{"compound": "GeSi₃C₃Sn", "space_group": "Pm", "system": "uniaxial strain ε = +0.75% along [001]", "method": "DFT-r2SCAN", "a [Å]": 5.918, "unit cell dimension b [Å]": 3.360, "unit-cell parameter c [Å]": 11.33, "density ρ [g/cm^3]": 4.594, "mean nearest-neighbour distance [Å]": 1.985, "shortest Si nearest-neighbour distance [Å]": 1.864}